- bare CoSi2(111), ending in a Si-Co-Si trilayer, ordered monolayer of the amine C10H6F17N (R-NH2 → RNH2*, R = 1H,1H,2H,2H-perfluorodecyl), surface density 3.28 molecules per nm², 2 in each cell: rev-vdW-DF2 (remark: this kind of calculation missed its lab check; such tilts were far too large) average tail tilt angle from the surface normal 35 deg
- bare α-Al2O3(0001), ordered monolayer of the carboxylic acid C7HF5O2 (R-COOH → RCOO* + H*, R = pentafluorophenyl, H* on a surface anion), 2.04 molecules per nm², 2 per cell: rev-vdW-DF2 (remark: this kind of calculation missed its lab check; such tilts were far too large; a surface atom has sunk, which raises the work function, and another form may be as low) average tail tilt angle from the surface normal 65.5 deg
- clean TiO₂ anatase (101), ordered monolayer of the carboxylic acid C5H10O2 (R-COOH → RCOO* + H*, R = butyl, H* on a surface anion), surface density 3.45 molecules per nm², 2 in each cell: rev-vdW-DF2 (remark: this kind of calculation missed its lab check; such tilts were far too large) average tail tilt angle from the surface normal 78 deg
- clean aluminum (111) surface, ordered monolayer of the thiol C6H6S (R-SH → RS* + ½ H2, R = phenyl), surface density 4.84 molecules per nm², 2 in each cell: rev-vdW-DF2 (remark: this kind of calculation missed its lab check; such tilts were far too large) average tail tilt angle from the surface normal 28.5 deg
- unfunctionalized MgO(100), ordered monolayer of the sulfonic acid C12H26O3S (R-SO3H → RSO3* + H*, R = dodecyl, H* on a surface anion), surface density 4.55 molecules per nm², 2 in each cell: rev-vdW-DF2 (remark: this kind of calculation missed its lab check; such tilts were far too large) average tail tilt angle from the surface normal 39 deg
- clean gold (111) surface, ordered monolayer of the sulfonic acid C8H18O3S (R-SO3H → RSO3* + ½ H2, R = octyl), surface density 3.92 molecules per nm², 2 in each cell: rev-vdW-DF2 (remark: this kind of calculation missed its lab check; such tilts were far too large; without the herringbone reconstruction) average tail tilt angle from the surface normal 44 deg
- clean ruthenium (0001) surface, ordered monolayer of the carboxylic acid C8H8O2 (R-COOH → RCOO* + ½ H2, R = benzyl), surface density 3.97 molecules per nm², 2 in each cell: rev-vdW-DF2 (remark: this kind of calculation missed its lab check; such tilts were far too large) average tail tilt angle from the surface normal 56 deg
- bare wurtzite ZnO(10-10), ordered monolayer of the thiol C6H6S (R-SH → RS* + H*, R = phenyl, H* on a surface anion), 2.39 molecules per nm², 2 per cell: rev-vdW-DF2 (remark: this kind of calculation missed its lab check; such tilts were far too large) average tail tilt angle from the surface normal 78 deg
- unfunctionalized TiC(100), ordered monolayer of the phosphonic acid C12H27O3P (R-PO(OH)2 → RPO3H* + ½ H2, R = dodecyl), surface density 3.06 molecules per nm², 2 in each cell: rev-vdW-DF2 (remark: this kind of calculation missed its lab check; such tilts were far too large) average tail tilt angle from the surface normal 58 deg
- bare monoclinic ZrO2(-111), ordered monolayer of the thiol C11H22S (R-SH → RS* + H*, R = undec-10-enyl, H* on a surface anion), 4.51 molecules per nm², 2 per cell: rev-vdW-DF2 (remark: this kind of calculation missed its lab check; such tilts were far too large; protons moved, so the layer isn't quite the equation's product) average tail tilt angle from the surface normal 41.5 deg
- clean nickel (111) surface, ordered monolayer of the phosphonic acid C6H7O3P (R-PO(OH)2 → RPO3* + H2, R = phenyl), surface density 4.81 molecules per nm², 2 in each cell: rev-vdW-DF2 (remark: this kind of calculation missed its lab check; such tilts were far too large) average tail tilt angle from the surface normal 9 deg
- clean titanium (0001) surface, ordered monolayer of the phosphonic acid C8H19O3P (R-PO(OH)2 → RPO3H* + ½ H2, R = octyl), surface density 3.85 molecules per nm², 2 in each cell: rev-vdW-DF2 (remark: this kind of calculation missed its lab check; r2SCAN+rVV10's magnetism here may be an artefact; such tilts were far too large; a packing with broken molecules is lower, so the layer may not last; without spin, though the layer may be magnetic) average tail tilt angle from the surface normal 44 deg